First-principles data

alpha-Fe2O3(0001) [R-3c, #167], 8.8 Å film; r2SCAN (remark: doubtful: two programs disagree under PBEsol); largest local magnetic moment (spin contribution) 4.136 Bohr magnetons
CsCrP2Te7 [C2, #5]; SCAN; largest local magnetic moment (spin contribution) 3.086 Bohr magnetons
LiAgReI6 [R3, #146]; HSE06@PBE; largest local magnetic moment (spin contribution) 2.090 Bohr magnetons
H4Pb2CuO4Cl2 [P4mm, #99]; PBE+U; largest local magnetic moment (spin contribution) 0.703 Bohr magnetons
SnSi4C5 [Cm, #8], V_Si^0 (site 3 of 4), 30-atom cell; PBEsol; largest local magnetic moment (spin contribution) 0.191 Bohr magnetons
CaV2O6 [C2/m, #12], v_O^0 (site 2 of 3), 27-atom cell; PBEsol (remark: doubtful); largest local magnetic moment (spin contribution) 1.290 Bohr magnetons
ZrVS4 [Pc, #7]; mBJ; largest local magnetic moment (spin contribution) 1.041 Bohr magnetons
Ti2Cl3Br3 [R3]; r2SCAN+rVV10; largest local magnetic moment (spin contribution) 0.884 Bohr magnetons
BaSrTi2O6 [P4mm, #99], V_Ba^0, 40-atom cell; LAK; largest local magnetic moment (spin contribution) 0.122 Bohr magnetons
CrOCl [Pmmn, #59], 2D slab, 1 layer; HSEsol; largest local magnetic moment (spin contribution) 2.465 Bohr magnetons
Li3Fe3TeO8 [R-3m, #166]; HSEsol; largest local magnetic moment (spin contribution) 3.887 Bohr magnetons
Cu2CoSnS4 [I-42m, #121]; PBEsol; largest local magnetic moment (spin contribution) 1.786 Bohr magnetons